{"formula": "In2BiTe", "sg": "R-3m", "case": "(01-12) surface", "xc": "r2SCAN", "surface energy [J/m²]": 0.42}
{"formula": "tetragonal CaPd2As2", "sg": "I4/mmm", "case": "compare: mixture", "xc": "LDA", "volume V calculated within the local density approximation (LDA) [Å^3/atom]": 18.01, "energy of formation ΔE_f (DFT-LDA) [eV/atom]": -0.788}
{"formula": "orthorhombic Dy2Cu2Sn", "sg": "Cmmm", "xc": "r2SCAN", "density ρ [g/cm3]": 9.06, "DOS at E_F [per eV per atom]": 0.677}
{"formula": "orthorhombic CaNb2O4", "sg": "Pbcm", "xc": "HSE06", "calculated min. direct gap [eV]": 2.40, "density ρ [g/cm3]": 5.52, "energy above the convex hull of competing phases [meV atom⁻¹]": 18}
{"formula": "orthorhombic Sc4Pd2In5", "sg": "Pbam", "xc": "r2SCAN", "atomic volume [Å^3/atom]": 21.2}
{"formula": "rhombohedral HfTa3C4", "sg": "R-3m", "xc": "r2SCAN", "ΔE_f [eV/atom]": -0.81}
{"formula": "orthorhombic Mg3Se2S", "sg": "Cmc2_1", "xc": "HSE06", "magnetic moment per atom [μB per atom]": 0.00}
{"formula": "Ag16CuZn7Sn8Te8S24", "sg": "Cm", "case": "(201) surface", "xc": "r²SCAN+rVV10", "surface energy [J/m²]": 0.52}
{"formula": "tetragonal In2GeTe", "sg": "I-42d", "case": "start: HSE06", "xc": "GW (G₀W₀@HSE06)", "calculated energy band gap [eV]": 0.60}
{"formula": "orthorhombic Y4TiN5", "sg": "Immm", "xc": "r2SCAN", "calculated energy band gap [eV]": 0.00}
{"formula": "monoclinic ZnInGaO4(0 0 1) slab", "sg": "P2/m", "case": "slab: large", "xc": "the study of adsorption in HSE06+D4 (starting from r²SCAN's structures)", "ΔE_ads(CO) at the HSE06-D4 level [eV]": -0.17}
{"formula": "TbOBr", "sg": "R-3m", "xc": "r²SCAN, averaged at 300 K, over all directions", "avg. m_h* [m₀]": 1.02}
{"formula": "hexagonal Zr2InN(10-10) slab", "sg": "P6_3/mmc", "xc": "r2SCAN", "surface energy [J/m²]": 1.47}
{"formula": "monoclinic Y4C7", "sg": "P2_1/c", "xc": "HSE06 with spin-orbit coupling", "offset of the lowest direct bandgap above the fundamental bandgap (HSE06 hybrid functional with spin–orbit interaction) [eV]": 0.37, "SOC-induced band gap narrowing (HSE06) [eV]": 0.00}
{"formula": "rhombohedral Hf2Te3(2-1-16) slab", "sg": "R-3", "xc": "r2SCAN", "surface energy [J/m²]": 0.56}
{"formula": "BaRh2Si9", "sg": "C2/c", "xc": "HSEsol", "magnetic moment per atom [μB per atom]": 0.00}
{"formula": "La3MgCu3", "sg": "Cmcm", "xc": "r2SCAN", "ΔE_f [eV/atom]": -0.14}
{"formula": "LiNbF6", "sg": "R-3", "xc": "r2SCAN", "ΔE_f [eV/atom]": -3.40}
{"formula": "hexagonal CsDyS2", "sg": "P6_3/mmc", "xc": "optB86b-vdW", "atomic volume [Å^3/atom]": 28.3}
{"formula": "triclinic Rb16Li8Al8H47Cl", "sg": "P1", "xc": "r²SCANh", "ΔE_f [eV/atom]": -0.40}
{"formula": "monoclinic ZnBe2Te3", "sg": "Cc", "xc": "a search for surface states (r²SCAN)", "remark": "may differ on a face or cut of like energy", "calculated energy depth to which empty surface states extend into the bandgap [eV]": 0.23, "calculated in-gap extent of occupied surface states above the bulk VBM [eV]": 0.00, "calculated part of the energy gap E_g taken up by surface states [eV]": 0.23}
{"formula": "D03 Ta3W", "xc": "r2SCAN", "bulk modulus B [GPa]": 230}
{"formula": "orthorhombic Ca3Zn2Sn3(0 4 1) slab", "sg": "Cmcm", "xc": "r2SCAN", "work function [eV]": 2.89}
{"formula": "monoclinic ZrO2", "case": "neutral v_O, O-rich conditions", "xc": "r2SCAN", "E_f [eV]": 6.49}
{"formula": "tetragonal AgZn2InS4(1 1 0) slab", "sg": "I-42m", "xc": "r²SCAN+rVV10", "surface energy [J/m²]": 0.62}
{"formula": "orthorhombic Mg2GeS4", "sg": "Pnma", "case": "Co_Ge", "xc": "r²SCAN, against HSE06's band edges", "donor transition level below the conduction band minimum [eV]": 2.74, "acceptor energy level E_A measured from the top of the valence band [eV]": 1.30, "deepest defect transition level, from the nearer of the VBM and CBM [eV]": 1.30}
{"formula": "orthorhombic Sc4GeS2(0 1 1) slab", "sg": "Cmcm", "xc": "r2SCAN", "surface energy [J/m²]": 1.11}
{"formula": "stannite-type Cu2MgSnS4", "case": "gap: HSE06, wavelength: 589, thickness: 500", "xc": "r2SCAN", "calculated Kane parameter E_p for the transition across the lowest direct bandgap [eV]": 1.59}
{"formula": "Ta3Nb5", "sg": "P4/mmm", "xc": "PBEsol", "ΔE_f [eV/atom]": 0.00}
{"formula": "cubic Rb2MnH6", "sg": "Fm-3m", "xc": "r²SCAN+rVV10", "bulk modulus B [GPa]": 16}
{"formula": "tetragonal Cd4Te2SeS", "sg": "I-4", "xc": "a fit to the RPA's screening (on r²SCAN's bands)", "screening wave vector [Å⁻¹]": 1.16}
{"formula": "orthorhombic Ba4GaSbO8", "sg": "Cmmm", "xc": "r2SCAN", "ΔE_f [eV/atom]": -2.59}